Calculated properties

Compound & System & Functional & Remark & Binding energy per atom against isolated adatoms (positive if bound) [eV] & Binding energy per atom against free atoms (positive if bound) [eV] & Energy to split into adsorbed clusters of 2 and 2 atoms [eV] \\
\hline
4-atom Sn nanocluster on the CH3-capped Si(111) surface, one CH3 per top Si atom & most favorable adsorption geometry found, cluster unreacted with the surface & r2SCAN+rVV10 & this method missed its lab check & 1.99 & 2.41 & 3.90 \\